methyl-functionalized amorphous SiO2 (model of SiOCH) with 2.8 Si-CH3/nm² and 1.4 OH/nm², reaction O-H* + Hf(MeCp)2Me2 → O-Hf(MeCp)Me2* + MeCpH (Hf(MeCp)2Me2 = dimethylbis(methylcyclopentadienyl)hafnium), slab cell with a surface area of 1.45 nm² | rev-vdW-DF2//r2SCAN+rVV10 (remark: r2SCAN+rVV10 missed its lab check on barriers; one patch of a glass that a learned potential made; the slab may have a lower form) | E_a from the adsorbed state 1.29 eV | apparent activation energy relative to the separated reactants 0.55 eV
C in Fd-3m, Ni on C's site, with the pure elements as reservoirs | HSE06 (remark: a hybrid suits this metal reservoir poorly; not checked against measurements) | ΔE_f(q = -2) with the Fermi energy at the VBM 15.12 eV
diamond cubic Si in Fd-3m, interstitial Al, charge +2, spin 1/2, about Td symmetry, nucleus: Si with 4 Si at 2.36 to 2.43 Å and 1 Al at 2.48 Å, 2.48 Å from the atom with the most spin, mean of 4 alike | r2SCAN on HSE06 geometries (remark: the isotropic part lacks core polarization) | ²⁹Si a_iso -55.0 MHz | anisotropic ²⁹Si hyperfine constant b (A∥ = a + 2b) 1.11 MHz
a-C:H (36 at.% H, C96H54), one Ar atom, at one supercell's bottleneck, with a closest Ar–H contact of 2.04 Å and its centre 1.6 Å from the nearest atom of the empty host | PBE0-D3(BJ) on r2SCAN+rVV10 geometries (remark: not checked against measurements; the glass is a bond-switching model) | percolation barrier for permeation through the glass, measured from the free gas 2.29 eV | migration energy E_m (deepest site to the peak of the lowest-barrier path across the glass) 2.25 eV
free-standing rutile (P42/mnm) SnO2(101) slab with 6 cation layers, after adsorption of 1 HF per 27 Å² on each of the two surfaces | r2SCAN+rVV10 (remark: not checked against measurements; sensitive to the arrangement of H; the k-mesh can miss a band edge) | ionization energy averaged over both surfaces 8.39 eV | electron affinity averaged over both surfaces 6.49 eV | theoretical energy gap (counting any surface states) 1.90 eV
fluorinated (-111)-oriented slab of monoclinic ZrO2 with 18.0 × 10¹⁴ fluorine atoms per cm², ligand transfer F* + HI → I* + HF, which hands I to a top Zr atom (originally bonded to 5 F and 3 O), A = 1.33 nm² per surface cell | r2SCAN+rVV10 (remark: the starting site has a lower form; the surface is metastable, as it has a lower form) | atomic charge of the reacting Zr atom at the transition state from Bader analysis 2.72 e | atomic charge of the reacting F atom at the transition state from Bader analysis -0.74 e | atomic charge of the reacting H atom at the transition state from Bader analysis 0.76 e | atomic charge of the reacting I atom at the transition state from Bader analysis -0.51 e
initially bare bixbyite In2O3(111), after replacing 3.4 O per nm² by 2 Cl each, removal of one surface atom as InCl3(g), 1.78 nm² cell | RPBE//r2SCAN+rVV10 (remark: not checked against measurements; a rebuilt layer, which a real surface needn't reach; an upper bound) | removal energy of the most easily removed site found, with surface species providing any ligands 1.67 eV
w-InN, tin incorporated on the indium sublattice (SnIn), charge state +1, free-carrier scattering neglected, defect concentration 1 × 10²⁰ cm⁻³, directionally averaged | r2SCAN + T-matrix and Boltzmann transport (remark: this method missed its lab check on dopants that give free carriers; the defect's scattering is probably a little low) | κ_L reduction at 300 K 17 % | increase in inverse thermal conductivity at 300 K 1.8 m K/kW
monoclinic Ga2O3 in C2/m, No. 12, β-Ga2O3 structure, b < c < a, β = 104°, uniaxial strain perpendicular to (100), in-plane lattice parameters fixed | r2SCAN | longitudinal elastic constant C_L in the small-strain limit 241 GPa
rhombohedral CsGa7 in R-3m, No. 166, relaxed using the r2SCAN functional | PBEsol + Boltzmann transport with a constant relaxation time (remark: the same calculation in r2SCAN missed its lab check on Hall coefficients for a constant mean free path; a component's sign depends on the scattering that is assumed; so anisotropic that a polycrystal's value can lie far from the mean) | ordinary R_H at 295 K (H ∥ a, low-field limit, negative if electron-like) -35.5 ×10⁻¹⁰ m³/C | low-field ordinary Hall coefficient R_H at 295 K for B ∥ c 14.6 ×10⁻¹⁰ m³/C | directional mean of the ordinary Hall coefficient for ω_cτ ≪ 1 at 295 K (R_H < 0 for electrons) -18.8 ×10⁻¹⁰ m³/C
amorphous InGaZnO4 generated with a cooling rate of 270 K/ps, Zn atom (with a share of the trapped electrons; neighbours O at 1.98, 2.12 and 2.14 Å; nearest metal Zn at 2.57 Å; 1.67 Å from the defect) at an O vacancy (charge 0; the missing O was bonded to 1 In and 2 Zn; nearest metals Zn at 1.7 Å, Zn at 1.7 Å, In at 2.5 Å, Ga at 3.6 Å and Zn at 3.6 Å) | r2SCAN (remark: not checked against measurements; a learned potential made the glass; with the core hole its sign may differ) | Zn 1s XPS binding energy shift (initial-state approximation) referenced to the mean of all Zn sites in the defect-free film 0.40 eV | initial-state chemical shift of the Zn 1s XPS binding energy from the same atom's defect-free value 0.86 eV
B1-phase Ga0.75Sc0.25N with Lu occupying 8.33% of cation sites, cell and ions relaxed to zero stress, single Ga32Sc12Lu4N48 SQS cell | r2SCAN (remark: the same calculation in r2SCAN+rVV10 missed its lab check) | total energy difference with respect to the wurtzite phase 436.8 meV per formula unit
clean Cu(111), reaction [C6H4N3]* + HfCp(NMe2)3 → NMe2* + [C6H4N3]Hf(C5H5)(NMe2)2* (HfCp(NMe2)3 = (cyclopentadienyl)tris(dimethylamido)hafnium) at a full inhibitor layer of benzotriazole (bound by benzotriazole → C6H4N3* + ½ H2; 4.7 per nm²), less one molecule per cell,, slab cell with a surface area of 1.48 nm² | r2SCAN+rVV10 (remark: not checked against measurements; a higher saddle may lie on the way; a surface atom is drawn up, over an unknown barrier; from a constrained structure, not a true saddle) | apparent activation energy relative to the separated reactants 1.71 eV | E_a from the adsorbed state 2.55 eV
amorphous HfO2 with 6.7 OH per 100 Å² of surface, reaction O-[C3H7Cl2Si]* + HfCp(NMe2)3 → O-Hf(C5H5)(NMe2)2* + [C3H7Cl2Si]NMe2* (HfCp(NMe2)3 = (cyclopentadienyl)tris(dimethylamido)hafnium) at a full inhibitor layer of trichloro(propyl)silane (bound by Si(nPr)Cl3 + H* → SiC3H7Cl2* + HCl; 2.5 per nm²), less one molecule per cell,, slab cell with a surface area of 1.19 nm² | r2SCAN+rVV10 (remark: one patch of a glass that a learned potential made) | atoms-in-molecules (AIM) charge of the reacting O atom at the transition state -1.32 e | atoms-in-molecules (AIM) charge of the reacting Si atom at the transition state 3.00 e | atoms-in-molecules (AIM) charge of the reacting Hf atom at the transition state 2.45 e | atoms-in-molecules (AIM) charge of the reacting N atom at the transition state -1.46 e
AuAl2 in Fm-3m, C trapped at a vacancy of Al, C next to 4 Al and 1 Au, host Au displaced off the lattice sites | PBEsol on rescaled r2SCAN geometries (remark: not checked against measurements) | ZPE-uncorrected E_bind(C_i–vacancy) with attraction taken as positive 1.48 eV | trapping energy of interstitial carbon at the vacancy (positive if trapping is favourable, including r2SCAN zero-point energy) 1.50 eV
wurtzite AlN, aluminum vacancy paired with yttrium incorporated on the aluminum sublattice (VAl–YAl), total spin moment of 2 μB in the +1 charge state and 3 μB in the 0 charge state, with a metastable structure in the +1 charge state | DD-r2SCAN (remark: the same atoms are lower as another defect; may be a broken-symmetry spin state; the spin is unsure) | ε(1+/0) − E_v 1.42 eV | E_c − ε(1+/0) 5.23 eV